Calculations on an H atom (neighbours In at 1.95 Å (which has 5 O), In at 1.99 Å (5 O); nearest O at 2.78 and 2.80 Å) at an O vacancy holding two H (charge +2; as one H on metal and a hydroxyl; the missing O was bonded to 2 In and 2 Zn; nearest metals In at 2.1 Å, In at 2.2 Å, Zn at 2.6 Å, Zn at 3.1 Å and Zn at 3.2 Å) in amorphous indium gallium zinc oxide with an atomic ratio of In:Ga:Zn = 2:1:3 with LAK on r2SCAN geometries (remark: such values missed their lab check, which had only other elements; a learned potential made the glass; the sign means little, as η is near 1) yield a ²H QCC (C_Q) of -0.029 MHz and an asymmetry parameter of the nuclear quadrupole interaction of 0.93.

Calculations on the loss of one H atom from adsorbed HCOOH to the Rh(211) surface, leaving COOH* and H*, at a chlorine precoverage of 5.6 atoms per nm² (slab area 1.07 × 10⁻¹⁴ cm² per cell) with harmonic transition-state theory on r2SCAN+rVV10//rev-vdW-DF2 (remark: the same calculation in rev-vdW-DF2 missed its lab check on clean surfaces' barriers; the barrier may be too high, as the path starts above the reactants' lowest state; any barrier to entering the layer is left out; the slab's lower magnetic state isn't used) yield a log10 of the unblocked reaction probability per gas-surface encounter at 300 °C (no blocking by the layer) of -2.6.

With HSE06 on r2SCAN geometries, we obtain for an H atom (of a hydroxyl; nearest O at 1.011 and 1.61 Å; its O has Ga at 1.89 Å (which has 4 O), Zn at 2.01 Å (4 O), Zn at 2.25 Å (4 O)) at interstitial H (charge +1; as a hydroxyl; nearest metals Ga at 2.3 Å, Zn at 2.4 Å, Zn at 2.5 Å, Ga at 2.7 Å and Ga at 2.8 Å) in non-crystalline Ga-Zn oxide of metal composition Ga:Zn = 1:1 (remark: such values missed their lab check, which had only other elements; a learned potential made the glass) a ²H QCC (C_Q) of 0.168 MHz and an asymmetry parameter of the nuclear quadrupole interaction of 0.09.

Calculations on an oxygen self-interstitial (O_i) in hexagonal La2O3 (spin magnetic moments of 1 and 0 μB in charge states +1 and 0, respectively) with r²SCAN (remark: one charge is never the lowest (negative U); one charge would lose its carrier to a band; such energies were too low in their lab check) yield a vertical emission energy for radiative electron capture at charge state +1 of 3.48 eV.